DFT results

| crystal | space group | system | method | remark | formation energy from the elements [eV per atom] |
|---|---|---|---|---|---|
| Cu2ZnPbSe3Te | Cm | - | DFT (r2SCAN) | doubtful: it includes the strain energy of another functional's geometry | -0.36 |
| B1 yttrium monocarbide | - | - | optB88-vdW | - | -0.21 |
| In2B2N3As | R3m, no. 160 | - | DFT (PBEsol) | - | 0.03 |
| Ti5Au | C2/m | - | SG4 | doubtful: it includes the strain energy of another functional's geometry | -0.15 |
| CrFe5Pt | R3m | - | DFT (PBEsol) | - | 0.14 |
| Zn2In2GaGe | P-1, no. 2 | P-1 ordered phase, 67% dissimilar pairs | SOGGA | doubtful: it includes the strain energy of another functional's geometry | 0.07 |
| Pb2WTiO6 | C2/m, no. 12 | - | DFT (r2SCAN) | - | -2.11 |
| NiCr2TiSe6 | R3, no. 146 | - | DFT (PBEsol) | - | -0.58 |
| Zr5Ta | P-62m, no. 189 | - | r2SCAN+rVV10 | - | 0.10 |
| Cu2HgSiS4 | I-42m, no. 121 | - | PET-MAD-S 1.6+D3(BJ) (machine-learned potential) | - | -0.56 |
| Rb2CuAuI6 | I4/mmm, no. 139 | - | vdW-DF-C09 | - | -1.08 |
| Si3CoPt4 | C2/m | - | PET-OMat-S (machine-learned potential) | - | -0.42 |